{"compound": "K₄CrPtF₁₂", "space_group": "R3̄m", "method": "GGA-PBE", "formation energy [eV/atom]": -2.4}
{"compound": "Al4Te2SeS", "space_group": "P3m1", "method": "DFT-LDA", "remark": "doubtful: it includes the strain energy of another functional's geometry", "formation energy [eV/atom]": -0.5}